Crystal & System & Functional & Remark & ΔE‡_diss(N$_{2}$*, r²SCAN) [eV] & r2SCAN N$_{2}$(g) dissociative chemisorption barrier [eV] & Dissociative chemisorption energy of N$_{2}$ with fragments on neighbouring sites at the r²SCAN level [eV] & r2SCAN TS energy for N$_{2}$ dissociation relative to the gas-phase molecule and clean surface [eV] \\
\hline
L10 FeNi & (101) surface plane & r2SCAN meta-GGA & on (101), next to Fe and Ni & 1.89 & 1.58 & 0.67 & 1.576 \\